At the MS-PBEl level, Sc$_2$Te$_2$ClBr (Cm) (remark: doubtful) shows a mean electron effective mass of 1.49 electron masses.
At the r²SCAN level, MgSc$_2$Ni (P4/mmm) shows a volume of 20 Å³ per atom.